Calculated properties

When CaLaAgSe3 (space group #11) is calculated with PET-MAD-S 1.6 (machine-learned potential), the bulk modulus K is 47 GPa.
We ran DFT (PBEsol) on Fe3Ir (space group #123) and found that its bulk modulus K is 226 GPa.